Calculated properties

formula & space group & case & measured & functional & result \\
\hline
Nb$_3$C$_2$ & Fddd & - & - & r2SCAN meta-GGA & theoretical density 7.66 g/cc; E$_{compound}$ − E$_{competing}$ phases 21 meV per atom; cohesive energy E$_c$ 7.54 eV/atom; density of states at the Fermi energy 0.54 per eV per atom \\
Te$_2$SO$_7$ & Pmn2$_1$ & - & density = 4.61 g/cm³ (calculated from X-ray cell) & r2SCAN+D4 & theoretical density 4.61 g/cc; E$_{compound}$ − E$_{competing}$ phases -47 meV per atom \\
LaCuOI$_2$ & P2$_1$/m & neutral vacancy on the Cu sublattice ($\mathrm{V_{Cu}}$), copper chemical potential at its upper limit & - & r2SCAN meta-GGA & ΔE$_f$ -0.11 eV \\
magnesium oxide & P$\bar{6}$m2 & (11$\bar{2}$2) surface plane & MgO (Fm-3m): ionisation energy = 6.7 eV (MIES) & r2SCAN meta-GGA & ionization energy 5.57 eV \\